DFT results

According to r2SCAN+rVV10, glassy niobium titanium tungsten silicon oxide (Nb0.44Ti0.38W0.11Si0.07O2.33) (remark: a learned potential made the glass) has a mean Born effective charge of niobium of 6.29 e, a mean Born effective charge of oxygen of -2.46 e, a mean Born effective charge of silicon of 4.34 e, a mean Born effective charge of titanium of 5.22 e and a mean Born effective charge of tungsten of 6.10 e. At the r2SCAN+rVV10 level, glassy Te-Ge-Se (31 at.% Ge and 19 at.% Se, balance Te) (remark: a learned potential made the glass) shows a mean Born effective charge of germanium of 2.24 e, a mean Born effective charge of selenium of -1.73 e and a mean Born effective charge of tellurium of -0.70 e. According to r2SCAN+rVV10, glassy ZnO-GeO2-In2O3 (26 mol% GeO2 and 4.2 mol% In2O3, balance ZnO) (remark: a learned potential made the glass) has a mean Born effective charge of germanium of 3.28 e, a mean Born effective charge of indium of 3.18 e, a mean Born effective charge of oxygen of -1.93 e and a mean Born effective charge of zinc of 2.12 e. According to r2SCAN+rVV10, glassy zinc germanium indium tin oxide (Zn0.5Ge0.26In0.13Sn0.11O1.435) (remark: a learned potential made the glass) has a mean Born effective charge of germanium of 3.43 e, a mean Born effective charge of indium of 3.24 e, a mean Born effective charge of oxygen of -1.97 e, a mean Born effective charge of tin of 3.95 e and a mean Born effective charge of zinc of 2.19 e. At the r2SCAN+rVV10 level, glassy Ge-Se-Si-Te (27 at.% Se, 17 at.% Si and 10 at.% Te, balance Ge) (remark: a learned potential made the glass) shows a mean Born effective charge of germanium of 0.94 e, a mean Born effective charge of selenium of -1.89 e, a mean Born effective charge of silicon of 1.31 e and a mean Born effective charge of tellurium of -1.32 e. According to r2SCAN+rVV10, glassy Si-Mg-O (cation ratio Si:Mg = 80:20) (remark: a learned potential made the glass) has a mean Born effective charge of magnesium of 1.99 e, a mean Born effective charge of oxygen of -1.62 e and a mean Born effective charge of silicon of 3.15 e. According to r2SCAN+rVV10, glassy bismuth zirconium barium oxide (Bi0.61Zr0.31Ba0.08O1.615) (remark: a learned potential made the glass; the cells have voids) has a mean Born effective charge of barium of 2.84 e, a mean Born effective charge of bismuth of 3.76 e, a mean Born effective charge of oxygen of -2.55 e and a mean Born effective charge of zirconium of 5.20 e. At the r2SCAN+rVV10 level, glassy BSiON (27.1 at.% B, 13.3 at.% Si, 44.1 at.% O and 15.5 at.% N) (remark: a learned potential made the glass) shows a mean Born effective charge of boron of 2.18 e, a mean Born effective charge of nitrogen of -1.94 e, a mean Born effective charge of oxygen of -1.65 e and a mean Born effective charge of silicon of 3.30 e. According to r2SCAN+rVV10, amorphous Si66Al34 oxynitride with 60% N (remark: a learned potential made the glass) has a mean Born effective charge of aluminum of 2.79 e, a mean Born effective charge of nitrogen of -2.32 e, a mean Born effective charge of oxygen of -1.98 e and a mean Born effective charge of silicon of 3.20 e. At the r2SCAN+rVV10 level, glassy boron silicon yttrium zinc oxide (B0.58Si0.18Y0.18Zn0.06O1.56) (remark: a learned potential made the glass) shows a mean Born effective charge of boron of 2.28 e, a mean Born effective charge of oxygen of -1.73 e, a mean Born effective charge of silicon of 3.29 e, a mean Born effective charge of yttrium of 3.64 e and a mean Born effective charge of zinc of 2.08 e. At the r2SCAN+rVV10 level, glassy Se-Ge-Te (35 at.% Ge and 17 at.% Te, balance Se) (remark: a learned potential made the glass) shows a mean Born effective charge of germanium of 2.34 e, a mean Born effective charge of selenium of -1.47 e and a mean Born effective charge of tellurium of -0.65 e. According to r2SCAN+rVV10, amorphous Ge9Se81S10 (remark: a learned potential made the glass) has a mean Born effective charge of germanium of 2.40 e, a mean Born effective charge of sulfur of -0.75 e and a mean Born effective charge of selenium of -0.18 e. According to r2SCAN+rVV10, amorphous Si39Te61 (remark: a learned potential made the glass) has a mean Born effective charge of silicon of 1.46 e and a mean Born effective charge of tellurium of -0.93 e. At the r2SCAN+rVV10 level, glassy B0.5N0.5:H (8 at.% H, ρ = 2.595 g/cm³) (remark: a learned potential made the glass) shows a mean Born effective charge of boron of 2.10 e, a mean Born effective charge of hydrogen of 0.31 e and a mean Born effective charge of nitrogen of -2.14 e. According to r2SCAN+rVV10, glassy zirconium aluminum oxide (Zr0.63Al0.37O1.815) (remark: a learned potential made the glass) has a mean Born effective charge of aluminum of 2.99 e, a mean Born effective charge of oxygen of -2.34 e and a mean Born effective charge of zirconium of 4.97 e. According to r2SCAN+rVV10, glassy Si0.458C0.153N0.389:H (28 at.% H, ρ = 2.725 g/cm³) (remark: a learned potential made the glass) has a mean Born effective charge of carbon of -1.99 e, a mean Born effective charge of hydrogen of -0.14 e, a mean Born effective charge of nitrogen of -2.56 e and a mean Born effective charge of silicon of 2.96 e.